TlGeSbBr6 (space group P312), neutral Cu interstitial, 27-atom cell by r²SCAN+D3(BJ) -> net spin magnetic moment per cell 1 μB, maximum site-projected spin moment 0.134 μB
Mg2GeSiO6 (space group P21/c), neutral vacant silicon site (Va_Si), cell size N_atoms = 40 by optB88-vdW -> net spin magnetic moment per cell 4 μB, maximum site-projected spin moment 0.434 μB
TiLi2O3 (space group C2/c), neutral antisite lithium on the titanium sublattice (Li_Ti), cell size N_atoms = 36 by AM05 -> net spin magnetic moment per cell 3 μB, maximum site-projected spin moment 0.602 μB
InRh2Nb2Sb (space group I-42d), neutral antisite rhodium on the indium sublattice (Rh_In), cell size N_atoms = 24 by SOGGA -> net spin magnetic moment per cell 2.065 μB, maximum site-projected spin moment 0.676 μB